DFT results

Q: What does rev-vdW-DF2 give for AlBr2I adsorbed on the Al-terminated Al3Ta(110) surface?
A: The shortest bond from adsorbate Al to surface Ta is 2.68 Å, the shortest bond from adsorbate Al to surface Al is 2.89 Å, the shortest bond from adsorbate Br to surface Al is 2.67 Å, the shortest bond from adsorbate I to surface Al is 3.11 Å, the Al-Br bond length within the adsorbate is 2.47 Å and the Al-I bond length within the adsorbate is 2.70 Å.